Computed values

Q: What does TPSS give for Hf3ZrN4 (space group Pm-3m)?
A: The electronic density of states near the Fermi level (within about 0.4 eV) is 0.276 states/eV per atom.

Q: What does DFT-LDA give for F(C) in alpha-ditantalum carbide (1 in 9)?
A: The electronic density of states near the Fermi level (within about 0.4 eV) is 0.386 states/eV per atom.

Q: What does RPBE give for tetragonal CGe4Si5 (space group I-4m2)?
A: The electronic density of states near the Fermi level (within about 0.4 eV) is 0.096 states/eV per atom.

Task: estimate the GGA-PBE result for a neutral N vacancy (next to 2 Mo and 4 W) in WMoN2 (space group Pmm2) (32-atom cell).
Answer: electronic density of states near the Fermi level (within about 0.4 eV) 0.476 states/eV per atom

Task: estimate the GGA-PBE result for orthorhombic Al8MoTi3 (space group Imm2).
Answer: electronic density of states near the Fermi level (within about 0.4 eV) 0.552 states/eV per atom

Task: estimate the GGA-PBE result for neutral Ge(Sn) (next to 4 Ge) in trigonal ordered Sn0.25Si0.25Ge0.5 (space group P3m1) (32-atom cell).
Answer: electronic density of states near the Fermi level (within about 0.4 eV) 0.109 states/eV per atom

Q: What does r2SCAN+rVV10 give for rhombohedral InP3 (indium triphosphide) (space group R-3m) (remark: doubtful)?
A: The electronic density of states near the Fermi level (within about 0.4 eV) is 0.103 states/eV per atom.

Task: estimate the GGA-PBEsol result for Ba(Y) in rhombohedral NPY2 (space group R-3m) (1 in 14).
Answer: electronic density of states near the Fermi level (within about 0.4 eV) 0.198 states/eV per atom

Q: What does GGA-PBE give for B(C) (next to 4 Mo and 2 W) in orthorhombic ordered W0.5Mo0.5C (space group Pmm2) (25% B)?
A: The electronic density of states near the Fermi level (within about 0.4 eV) is 0.364 states/eV per atom.

Q: What does GGA-PBEsol give for D023 hafnium trialuminide?
A: The electronic density of states near the Fermi level (within about 0.4 eV) is 0.282 states/eV per atom.

Q: What does r²SCAN give for neutral V(Ca) in orthorhombic CaHg (space group Cmmm) (under +1% of biaxial strain in the (110) plane, 32-atom cell) (remark: doubtful)?
A: The electronic density of states near the Fermi level (within about 0.4 eV) is 0.595 states/eV per atom.

Task: estimate the WC result for monoclinic C2N4Nb4TaV (space group Cm).
Answer: electronic density of states near the Fermi level (within about 0.4 eV) 0.481 states/eV per atom

Q: What does r²SCAN give for Zr(Hf) in rhombohedral CHfNNb (space group R3m) (7.69% Zr)?
A: The electronic density of states near the Fermi level (within about 0.4 eV) is 0.308 states/eV per atom.

Task: estimate the r²SCAN result for neutral C(i) in R8 germanium (32-atom cell).
Answer: electronic density of states near the Fermi level (within about 0.4 eV) 0.157 states/eV per atom

Q: What does PBEsol+SOC give for N(B) (site 3 of 3) in hP12-tungsten diboride (space group P6_3/mmc) (12.5% N)?
A: The electronic density of states near the Fermi level (within about 0.4 eV) is 0.310 states/eV per atom.

Q: What does r2SCAN+D4 give for Na3AgIn2 (space group Fd-3m)?
A: The electronic density of states near the Fermi level (within about 0.4 eV) is 0.330 states/eV per atom.

Q: What does LAK give for W(Ta) in tetragonal Cd3Ta (space group P4/mmm) (under +0.5% of biaxial strain in the (001) plane, 1 in 8)?
A: The electronic density of states near the Fermi level (within about 0.4 eV) is 0.376 states/eV per atom.

Task: estimate the GGA-PBEsol result for Bi(Se) (next to 1 Sn and 2 Ti) in a sheet of Se4SnTi (4.17% Bi).
Answer: electronic density of states near the Fermi level (within about 0.4 eV) 0.280 states/eV per atom

Q: What does r²SCAN give for Ni4AgCuSb2 (space group P4/mmm)?
A: The electronic density of states near the Fermi level (within about 0.4 eV) is 0.501 states/eV per atom.

Task: estimate the SCAN result for Ti(Zr) in trigonal HfN3VZr (space group P3m1) (1 in 4) (remark: doubtful: the cells may differ in a second way, such as a distortion that only some of them made, so their differences needn't come from the stated change).
Answer: electronic density of states near the Fermi level (within about 0.4 eV) 0.421 states/eV per atom

Task: estimate the PW91 result for Mg(Ti) (site 3 of 3) in tetragonal ordered Ti3Ga0.5Al0.5C (space group P4/mmm) (4.17% Mg).
Answer: electronic density of states near the Fermi level (within about 0.4 eV) 0.646 states/eV per atom

Task: estimate the DFT-LDA result for orthorhombic CdPb3Se5Sn2Te (space group Cmmm).
Answer: electronic density of states near the Fermi level (within about 0.4 eV) 0.084 states/eV per atom

Q: What does RPBE give for Li8Na4Hg3Pb (space group Pm-3m)?
A: The electronic density of states near the Fermi level (within about 0.4 eV) is 0.455 states/eV per atom.

Task: estimate the GGA-PBE result for V5S4 (space group I4/m).
Answer: electronic density of states near the Fermi level (within about 0.4 eV) 0.644 states/eV per atom

Task: estimate the PBE+D3(BJ) result for Li18Si5Ge3 (space group P3m1).
Answer: electronic density of states near the Fermi level (within about 0.4 eV) 0.202 states/eV per atom

Task: estimate the rSCAN result for NbMoWS6 (space group P1) (remark: doubtful).
Answer: electronic density of states near the Fermi level (within about 0.4 eV) 0.313 states/eV per atom

Q: What does r²SCAN give for a neutral Pd vacancy in L10 PdPt (space group P4/mmm) (32-atom cell)?
A: The electronic density of states near the Fermi level (within about 0.4 eV) is 1.398 states/eV per atom.

Task: estimate the rev-vdW-DF2 result for a neutral Ge vacancy (next to 4 Si) in Sn2GeSi (space group P3m1) (32-atom cell).
Answer: electronic density of states near the Fermi level (within about 0.4 eV) 0.241 states/eV per atom

Q: What does PBE+D3 give for In(Sn) in trigonal CGe6Sn (space group P3m1) (1 in 4) (remark: doubtful)?
A: The electronic density of states near the Fermi level (within about 0.4 eV) is 0.090 states/eV per atom.

Q: What does GFN1-xTB (tight binding) give for monoclinic AsB2N (space group C2/m) (under +3% of biaxial strain in the (010) plane (on the ordered crystal's own axes))?
A: The electronic density of states near the Fermi level (within about 0.4 eV) is 0.114 states/eV per atom.

Task: estimate the GGA-PBEsol result for Au substituting for Pd in PtPdSi (space group C2/m) (1 in 8).
Answer: electronic density of states near the Fermi level (within about 0.4 eV) 0.323 states/eV per atom

Task: estimate the SCAN result for Sn substituting for Ge (site 1 of 2) in PtPd3Ge2Si2 (space group Pm) (25% Sn).
Answer: electronic density of states near the Fermi level (within about 0.4 eV) 0.261 states/eV per atom